{"compound": "wurtzite GaN", "space_group": "P63mc", "system": "Fe on Ga's site next to interstitial N, charge -1, spin 3/2, about Cs symmetry, nucleus: Ga with 4 N at 1.89 to 1.96 Å, 3.19 Å from the atom with the most spin, mean of 2 alike", "method": "r2SCAN on HSE06 geometries", "remark": "the isotropic part lacks core polarization; in a test radical the isotropic part was over 25% off the all-electron value", "isotropic ⁶⁹Ga hyperfine coupling a [MHz]": 11.3, "axial ⁶⁹Ga hyperfine coupling b (A∥ = a + 2b) [MHz]": -0.55}
{"compound": "4H-SiC", "space_group": "P63mc", "system": "Ti_{C} center, 4H polytype, hexagonal (h) C site, charge +1, 1 unpaired electron, Ti relaxed off the site, like an interstitial beside a vacancy, no free-carrier scattering, 1e20 defects/cm³, averaged over directions", "method": "HSE06 (partly with r2SCAN force constants) + T-matrix and Boltzmann transport", "remark": "the same calculation in r2SCAN missed its lab check on dopants that give free carriers; the defect's scattering is probably a little low; leaves out scattering by the defect's spin or reorientation; from a small supercell, whose images affect the defect strongly", "lattice thermal conductivity at 200 K [W/(m K)]": 288, "lattice thermal conductivity at 400 K [W/(m K)]": 126, "lattice thermal conductivity at 600 K [W/(m K)]": 86.9}
{"compound": "amorphous multicomponent oxide with In, Ga and Zn cations in a mole ratio of 3:2:1", "system": "O atom (bonded to 3 In at 2.06 to 2.13 Å), defect-free, quenched sample 6", "method": "r2SCAN with semicore states", "remark": "such values missed their lab check; a learned potential made the glass", "quadrupole coupling C_Q of ¹⁷O [MHz]": 5.50}
{"compound": "hydrogenated amorphous silicon carbide (SiC:H) with 42% H (modelled as Si40C44H60)", "system": "reaction Si-CH3 + H2S → Si-SH + CH4 of one molecule with one Si-CH3 bond, at one 1.85 Å bond picked for a low transition state, with the attacked Si bonded to 4 C, and the leaving C to 3 H and 1 Si at angles of 105°, 111° and 116° to the bond", "method": "transition-state theory on r2SCAN+rVV10", "remark": "not checked against measurements; the glass is a bond-switching model; no tunnelling or back reaction", "log10 of the prefactor in s⁻¹ (including the zero-point term, 25 °C)": 13.3, "log10 of the rate constant in s⁻¹ (once the molecule is beside the bond, 400 °C)": -0.6, "log10 of the rate per bond in s⁻¹ (in equilibrium with the gas at 1 bar, 400 °C)": -9.7, "log10 of the prefactor in s⁻¹ (including the zero-point term, 400 °C)": 13.1, "log10 of the rate constant in s⁻¹ (once the molecule is beside the bond, 900 °C)": 5.2, "log10 of the rate per bond in s⁻¹ (in equilibrium with the gas at 1 bar, 900 °C)": -3.2}